Calculations on the N_{O}-N_{O} associate in baddeleyite (zirconia) (charge +2, spin 1, on the O site with 3 Zr at a mean 2.09 Å and the O site with 3 Zr at a mean 2.09 Å, about C1 symmetry, nucleus: Zr with 5 O at 2.03 to 2.17 Å and 2 N at 2.23 to 2.38 Å, 2.23 Å from the atom with the most spin) with r²SCAN on HSE06 geometries (remark: the ground state is unsure; the sign means little, as η is near 1) yield an e²qQ/h (⁹¹Zr) of 40.4 MHz.
With r²SCAN on HSE06 geometries, we obtain for the Sc_{Hf}-Al_{Hf} associate in ordered Hf₀.₅Zr₀.₅O₂ (space group Pc, No. 7) (polar orthorhombic phase, Hf and Zr in alternate (001) planes, charge -1, spin 1/2, about C1 symmetry, nucleus: Zr with 7 O at 2.02 to 2.33 Å, 2.33 Å from the atom with the most spin) (remark: this charge is never the stable one) an e²qQ/h (⁹¹Zr) of -43.1 MHz and an integrated spin magnetization in the atom's Voronoi volume of -0.007 electrons.